First-principles data

ZrPdSb (No. 62), neutral Pd_Zr defect, periodic cell with 24 atoms
functional: DFT (PBEsol)
DOS near EF (about ±0.4 eV): 0.480 states/eV per atom

ZrTaCoSi₂ (No. 119), Fe_Co defect, 1 out of 5
functional: DFT (PBEsol)
DOS near EF (about ±0.4 eV): 0.794 states/eV per atom
spin polarisation near the Fermi level: 6.05 %
net μ_spin per cell: 7.891 Bohr magnetons
maximum local spin moment: 1.646 Bohr magnetons

WCo2Ni (I4/mmm)
functional: r2SCAN+rVV10
DOS near EF (about ±0.4 eV): 1.048 states/eV per atom

Nb₂Pt₃S₆Se₄ (No. 156), Al_Nb defect (next to 6 S), 1 out of 6
functional: r2SCAN+rVV10
DOS near EF (about ±0.4 eV): 0.264 states/eV per atom

NiAl₇ (No. 225), Zn_Al defect (next to 12 Al), 1 out of 28
functional: r2SCAN+SOC
DOS near EF (about ±0.4 eV): 0.421 states/eV per atom

Ge₇C (No. 6), Al_Ge defect (site 3 of 7), 1 out of 28
functional: DFT (PBEsol)
DOS near EF (about ±0.4 eV): 0.144 states/eV per atom

La₂Ni₄GeP₃ (No. 35), Sb_P defect (site 3 of 3), 1 out of 9
functional: hybrid DFT (HSE06)
DOS near EF (about ±0.4 eV): 0.292 states/eV per atom

Nb₉Ni₂Pt₁₆ (No. 71), closely spaced dopants
functional: r2SCAN+SOC
DOS near EF (about ±0.4 eV): 0.574 states/eV per atom